Calculated properties

LaRu2As2 (I4/mmm) | DFT (r2SCAN) | percent change of axes for 1 percent of volume (a): 0.11 | percent change of axes for 1 percent of volume (c): 0.79
tritin tetroxide (P42/mbc) | DFT (r2SCAN) | percent change of axes for 1 percent of volume (a): 0.39 | percent change of axes for 1 percent of volume (c): 0.22
rhombohedral lanthanum cobalt manganite | r2SCAN+U | percent change of axes for 1 percent of volume (a): 0.33 | percent change of axes for 1 percent of volume (c): 0.34
BaMo2(PO4)3 (R-3c) | r2SCAN+U (remark: In frozen waves, with the same functional and other k-points, the mode nearest to the one at 718i cm⁻¹ lies at 791i, so that frequency is doubtful; In frozen waves, with the same functional and other k-points, the mode nearest to the one at 571i cm⁻¹ lies at 523i, so that frequency is doubtful) | percent change of axes for 1 percent of volume (a): 0.41 | percent change of axes for 1 percent of volume (c): 0.19
BaGe3 (P63/mmc) | DFT (r2SCAN) (remark: In frozen waves, with the same functional and other k-points, the mode nearest to the one at 124 cm⁻¹ lies at 114, so that frequency is doubtful; In frozen waves, with the same functional and other k-points, the mode nearest to the one at 168 cm⁻¹ lies at 180, so that frequency is doubtful) | percent change of axes for 1 percent of volume (a): 0.33 | percent change of axes for 1 percent of volume (c): 0.34
Bi4O7 (P-1) | DFT (r2SCAN) | percent change of axes for 1 percent of volume (a): 0.37 | percent change of axes for 1 percent of volume (b): 0.50 | percent change of axes for 1 percent of volume (c): 0.17
indium oxyfluoride (Fddd) | DFT (r2SCAN) | percent change of axes for 1 percent of volume (a): 0.45 | percent change of axes for 1 percent of volume (b): 0.25 | percent change of axes for 1 percent of volume (c): 0.30
HgZnS2 (P-4m2) | DFT (r2SCAN) | percent change of axes for 1 percent of volume (a): 0.36 | percent change of axes for 1 percent of volume (c): 0.28
CuCo(PO4)2 (P21/m) | r2SCAN+U | percent change of axes for 1 percent of volume (a): 0.56 | percent change of axes for 1 percent of volume (b): 0.13 | percent change of axes for 1 percent of volume (c): 0.35
Ba2MnZn2As2O2 (I4/mmm) | DFT (r2SCAN) | percent change of axes for 1 percent of volume (a): 0.20 | percent change of axes for 1 percent of volume (c): 0.60
Sc6MoO12 (R-3) | DFT (r2SCAN) | percent change of axes for 1 percent of volume (a): 0.35 | percent change of axes for 1 percent of volume (c): 0.30
silver gallium telluride (I-42d) | r2SCAN+rVV10 | percent change of axes for 1 percent of volume (a): 0.31 | percent change of axes for 1 percent of volume (c): 0.37